Relaxed structures from a DFT study of the aqueous cleavage of the Ti-O bond of Ti(OH)3-OTi(OH)3 (a cluster model of TiO2) by HF; 3 further explicit waters

They can include metastable forms and fragments. Learned potentials proposed many of the starting structures.

An intermediate (1 F, 13 H, 10 O and 2 Ti atoms, singlet), relaxed in B3LYP-D4 in a continuum of water:
26
pbc="F F F"
O -0.921 0.498 2.536
Ti 0.538 0.848 1.435
O -0.226 2.278 0.476
O 1.76 1.104 2.815
O 0.519 -0.65 0.441
Ti 0.436 -1.262 -1.322
O 1.124 -2.941 -1.034
O 1.977 -0.312 -1.852
O -1.577 -1.875 -0.856
F -0.125 -1.609 -3.067
O -0.704 0.69 -1.745
O 2.321 1.38 0.157
O -2.887 -0.679 1.095
H -1.181 1.079 3.269
H -1.079 2.619 0.788
H 2.688 1.264 2.585
H 1.47 -3.186 -0.161
H 2.057 0.004 -2.765
H -2.072 -1.419 -0.107
H -2.182 -1.898 -1.613
H -0.43 1.108 -2.576
H -0.573 1.376 -1.044
H 2.371 2.31 -0.112
H 2.28 0.842 -0.685
H -3.364 -1.318 1.646
H -2.221 -0.255 1.695

The products' complex (1 F, 13 H, 10 O and 2 Ti atoms, singlet), relaxed in B3LYP-D4 in a continuum of water:
26
pbc="F F F"
O -1.067 1.033 -3.768
Ti 0.362 0.49 -2.724
O 1.524 0.313 -4.162
O 0.555 1.887 -1.608
O 2.077 -0.394 -1.591
Ti 0.426 0.122 1.844
O 1.833 -0.248 1.031
O -0.788 -1.11 0.613
O -0.061 1.72 0.941
F 0.984 0.841 3.469
O -1.851 0.276 2.792
O 0.287 -1.719 3.062
O -0.515 -1.026 -1.986
H -1.94 -0.172 3.648
H 2.475 0.208 -4.005
H 0.313 1.857 -0.631
H 0.006 -1.615 3.986
H -1.737 -1.007 0.784
H -1.796 1.562 -3.411
H -0.878 2.178 1.192
H 2.261 -1.322 -1.803
H -2.148 1.185 2.955
H -0.255 -2.436 2.695
H 1.996 -0.352 -0.592
H -0.662 -1.071 -0.39
H -1.401 -1.2 -2.342

The products' complex (1 F, 13 H, 10 O and 2 Ti atoms, singlet), relaxed in B3LYP-D4 in a continuum of water:
26
pbc="F F F"
O -0.075 -1.604 -0.914
Ti 1.651 -0.512 -0.371
O 3.433 -0.947 -0.66
O 1.242 0.492 -1.968
O 1.496 0.713 0.758
Ti -1.944 1.323 -0.082
O -2.194 -0.175 -1.246
O 1.552 -2.132 1.065
O -3.234 2.339 -0.161
F -2.137 0.225 1.443
O -0.733 2.085 -1.63
O -0.598 -1.718 2.548
O -0.496 2.297 1.126
H -0.92 -1.08 -1.132
H 4.152 -0.559 -0.139
H 1.182 -0.001 -2.801
H -2.577 -0.066 -2.129
H 2.336 -2.193 1.632
H -0.389 2.985 -1.519
H -0.347 -2.356 -0.367
H 0.358 1.748 1.052
H 0.075 1.478 -1.818
H -1.172 -2.494 2.635
H -0.263 3.205 0.874
H -1.16 -1.027 2.128
H 0.761 -2.026 1.676

The reactants' complex (1 F, 13 H, 10 O and 2 Ti atoms, singlet), relaxed in B3LYP-D4 in a continuum of water:
26
pbc="F F F"
O 1.422 -1.191 2.159
Ti 1.823 -0.586 0.091
O 2.002 1.158 0.772
O 2.143 -0.052 -1.693
O 0.095 -0.961 -0.211
Ti -1.487 -0.177 -0.859
O -2.261 -0.296 1.013
O -0.556 1.784 -0.09
O -2.771 1.022 -1.435
F -0.825 -0.386 2.929
O -0.306 0.307 -2.542
O 3.127 -1.908 0.17
O -2.238 -1.682 -1.556
H 2.095 -0.996 2.828
H 2.13 1.283 1.725
H 2.937 0.427 -1.976
H -3.029 0.261 1.214
H 0.343 1.7 0.313
H -2.741 1.989 -1.404
H -1.622 -0.328 1.878
H -0.48 1.158 -2.973
H 0.683 0.254 -2.356
H 0.532 -0.851 2.515
H 3.18 -2.506 0.932
H -1.105 2.227 0.575
H -3.09 -1.651 -2.021

The reactants' complex (1 F, 13 H, 10 O and 2 Ti atoms, singlet), relaxed in B3LYP-D4 in a continuum of water:
26
pbc="F F F"
O -0.148 1.55 -1.816
Ti -1.344 -1.927 -0.507
O -3.017 -2.512 -0.971
O 1.221 -1.329 2.154
O -1.401 -0.183 -0.057
Ti -0.462 1.332 0.338
O 1.443 0.389 0.099
O -1.751 2.62 0.316
O 0.945 3.058 0.291
F 1.466 -0.34 -2.36
O -0.226 1.095 2.138
O -0.728 -2.839 0.999
O -0.21 -2.164 -1.865
H 0.475 0.851 -2.187
H 0.56 -1.984 1.815
H 1.559 -0.332 0.768
H 1.591 0.006 -0.814
H -1.663 3.574 0.172
H 0.747 3.776 0.914
H 0.257 0.296 2.437
H 1.865 2.799 0.464
H 0.213 2.409 -2.085
H -3.197 -3.046 -1.761
H -0.563 -3.795 0.986
H 0.486 -1.471 -2.122
H 1.881 -1.831 2.655
